Task: estimate the PBEsol result for yttrium orthoaluminate [Pmc21] (remark: doubtful).
Answer: electron effective mass 0.88 electron masses

Q: What does r²SCAN+rVV10+SOC give for Na2YInI6 [R3]?
A: The electron effective mass is 0.95 electron masses.

Q: What does PBEsol give for KLiS [P4/nmm]?
A: The electron effective mass is 0.34 electron masses.

Task: estimate the PBEsol result for Li2CdSnBr6 [R3] (remark: doubtful).
Answer: electron effective mass 1.10 electron masses

Q: What does HSE06 give for Cd4S3O [P-43m]?
A: The electron effective mass is 0.15 electron masses.

Q: What does r2SCAN give for BeCd4S2Te3 [R3m]?
A: The electron effective mass is 0.13 electron masses.

Q: What does PBEsol give for AuBiO4 [I-4]?
A: The electron effective mass is 0.50 electron masses.

Q: What does TASK give for MgCu2SnTe4 [I-4]?
A: The electron effective mass is 0.24 electron masses.

Task: estimate the r²SCAN+SOC result for YAuOSe [Cmme].
Answer: electron effective mass 0.77 electron masses

Q: What does PBEsol give for MgBePb2P4 [I-4] (remark: doubtful: the gap is so narrow that the bands may be inverted)?
A: The electron effective mass is 0.21 electron masses.

Q: What does rSCAN give for SrNiH6 [R-3m]?
A: The electron effective mass is 0.44 electron masses.

Task: estimate the optPBE-vdW result for AgCd2GaTe4 [I-42m] (remark: doubtful: the gap is so narrow that the bands may be inverted).
Answer: electron effective mass 0.03 electron masses

Q: What does LDA give for ScCu3Ga2O6 [P-3m1]?
A: The electron effective mass is 0.48 electron masses.

Task: estimate the HISS result for BaSrAsI [R3m].
Answer: electron effective mass 0.43 electron masses

Task: estimate the HSE06 result for strontium gallate [P21].
Answer: electron effective mass 0.38 electron masses

Q: What does optB86b-vdW give for PbHgSSe [P3m1] (remark: doubtful)?
A: The electron effective mass is 0.22 electron masses.